Simulation summary

[r2SCAN] tetragonal Nb7Pt intermetallic (space group I4/mmm): density of states within about 0.2 eV of the Fermi level = 0.739 states/eV per atom
[LDA] tetragonal silver indium germanide Ag5InGe (space group P4/mmm): density of states within about 0.2 eV of the Fermi level = 0.354 states/eV per atom
[WC] tetragonal tin telluride SnTe3 (space group P4/mmm) (remark: doubtful): density of states within about 0.2 eV of the Fermi level = 0.519 states/eV per atom, mean Fermi velocity = 9.375 10⁵ m/s
[HSE12] monoclinic Ag3PdNi intermetallic (space group P2/m), at 16 GPa: density of states within about 0.2 eV of the Fermi level = 0.216 states/eV per atom
[MS2] SrCu2Al3 (space group P6/mmm): density of states within about 0.2 eV of the Fermi level = 0.310 states/eV per atom
[PBEsol] rhombohedral SnHg4Se2Te3 (space group R3m), on the lattice of SnPb4Se2Te3: density of states within about 0.2 eV of the Fermi level = 0.268 states/eV per atom
[SCAN+rVV10] orthorhombic tungsten titanium molybdenum carbide WTiMo2C4 (space group Pmm2): density of states within about 0.2 eV of the Fermi level = 0.492 states/eV per atom
[HSE06] tetragonal Nb8Ag intermetallic (space group I4/mmm), +0.5% biaxial strain in the (001) plane: density of states within about 0.2 eV of the Fermi level = 0.769 states/eV per atom, energy relative to the unstrained cell = 0.676 meV/atom, mean in-plane stress, positive in tension = 1.123 GPa
[LDA] orthorhombic Sc2SiAl (space group Pmma), on the lattice of Sc2GaAl: density of states within about 0.2 eV of the Fermi level = 0.849 states/eV per atom
[r2SCAN] tetragonal TaHfWMo intermetallic (space group P4mm), on the lattice of TaNbWMo: density of states within about 0.2 eV of the Fermi level = 1.085 states/eV per atom, mean Fermi velocity = 5.238 10⁵ m/s, Drude plasma energy (mean over directions) = 7.867 eV, Drude plasma energy (in the basal plane) = 7.901 eV, Drude plasma energy (along c) = 7.799 eV, resistivity times mean free path, ρλ (mean over directions) = 5.183 10⁻¹⁶ Ω m²
[BEEF-vdW] TiNbAgAl5 (space group P4/mmm): density of states within about 0.2 eV of the Fermi level = 0.765 states/eV per atom
[MS2] hexagonal Ti4C2SiSn (space group P-6m2): density of states within about 0.2 eV of the Fermi level = 0.399 states/eV per atom